Calculated properties

SnC5Si2 (Cm, no. 8) by GGA-PBE → mean distance between the carbon site and the 4 closest atoms 1.777 Å
C2Si3 (C2/m, no. 12) by r²SCAN → mean distance between the carbon site and the 4 closest atoms 1.814 Å